Computed values

Q: What does PBEsol give for HfTaNbC$_3$ (space group P3m1) (uniaxially strained by -2% along [0001])?
A: The density of states within about 0.2 eV of the Fermi energy is 0.268 states/eV per atom.

Task: estimate the optB88-vdW result for hcp gold (space group P6$_3$/mmc) (-0.5% (11$\bar{2}$0) biaxial strain) (remark: doubtful).
Answer: density of states within about 0.2 eV of the Fermi energy 0.301 states/eV per atom

Task: estimate the TPSS result for Pt$_2$GaSb (space group Pmn2$_1$) (-1.2% (001) biaxial strain).
Answer: density of states within about 0.2 eV of the Fermi energy 0.260 states/eV per atom

Task: estimate the PBE result for La$_2$PdZn (space group P4/mmm).
Answer: density of states within about 0.2 eV of the Fermi energy 0.999 states/eV per atom and ⟨v$_F$⟩ 3.667 10⁵ m/s

Q: What does LDA (VWN) give for δ′-LiAl$_3$ (space group Pm$\bar{3}$m)?
A: The density of states within about 0.2 eV of the Fermi energy is 0.324 states/eV per atom and the ⟨v$_F$⟩ is 11.54 10⁵ m/s.

Task: estimate the r2SCAN result for AuSn$_8$Sb (space group C222) (+1.5% (001) biaxial strain).
Answer: density of states within about 0.2 eV of the Fermi energy 0.446 states/eV per atom, strain energy per atom 2.801 meV atom⁻¹ and average in-plane stress (tensile positive) 1.092 GPa

Task: estimate the PBE result for Hf$_3$Se$_2$Te$_4$ (space group P3m1) (in the Ti$_3$Se$_2$Te$_4$ lattice).
Answer: density of states within about 0.2 eV of the Fermi energy 0.322 states/eV per atom

Task: estimate the PBEsol result for Nb2W5 (space group C2/m) (+2% uniaxial strain along [100]).
Answer: density of states within about 0.2 eV of the Fermi energy 0.431 states/eV per atom, strain energy per atom 5.907 meV atom⁻¹ and uniaxial stress (tension positive) 5.641 GPa

Task: estimate the PBEsol result for InBPAs (space group P3m1) (+0.8% (10$\bar{1}$0) biaxial strain).
Answer: density of states within about 0.2 eV of the Fermi energy 0.092 states/eV per atom, strain energy per atom 1.371 meV atom⁻¹ and average in-plane stress (tensile positive) 1.496 GPa

Task: estimate the LDA result for HfTe2 (space group P-3m1).
Answer: density of states within about 0.2 eV of the Fermi energy 0.307 states/eV per atom and ⟨v$_F$⟩ 5.193 10⁵ m/s

Q: What does LDA (VWN) give for SnGe3 (space group P3m1)?
A: The density of states within about 0.2 eV of the Fermi energy is 0.095 states/eV per atom.

Q: What does r2SCAN give for D022 tantalum trialuminide (uniaxially strained by -1% along [110])?
A: The density of states within about 0.2 eV of the Fermi energy is 0.133 states/eV per atom, the strain energy per atom is 1.610 meV atom⁻¹ and the uniaxial stress (tension positive) is -3.350 GPa.